monoclinic Ba2SnS5 (space group P2_1/c, No. 14) was studied in r2SCAN+rVV10, where its electrons per atom (filled shells, Ba 5p) equals 6.0, its band centre from the valence band top (filled shells, Ba 5p) equals -11.96 eV, its electrons per atom (filled shells, Sn 5s) equals 1.2, its band centre from the valence band top (filled shells, Sn 5s) equals -8.22 eV, its electrons per atom (filled shells, Sn 5p) equals 2.0 and its electrons per atom (filled shells, S 3p) equals 4.9.
hexagonal Zr6PdIn2 (space group P-62m, No. 189) was studied in r²SCAN, where its electrons per atom (filled shells, Zr 4d) equals 3.0, its band centre from the Fermi level (filled shells, Zr 4d) equals -1.36 eV, its electrons per atom (filled shells, Pd 4d) equals 9.1, its band centre from the Fermi level (filled shells, Pd 4d) equals -4.23 eV, its electrons per atom (filled shells, In 5s) equals 1.2 and its band centre from the Fermi level (filled shells, In 5s) equals -5.82 eV.
Within r²SCAN, alpha-K3NiO2 is found to have an electrons per atom (filled shells, K 3p) of 5.9, a band centre from the valence band top (filled shells, K 3p) of -14.99 eV, an electrons per atom (filled shells, Ni 3d) of 8.5, a band centre from the valence band top (filled shells, Ni 3d) of -1.90 eV, an electrons per atom (filled shells, O 2p) of 5.2 and a band centre from the valence band top (filled shells, O 2p) of -3.47 eV.
tetragonal Pt9AgIn2 (space group P4/mmm, No. 123) was studied in r²SCAN, where its electrons per atom (filled shells, In 5p) equals 2.1 and its band centre from the Fermi level (filled shells, In 5p) equals -4.80 eV.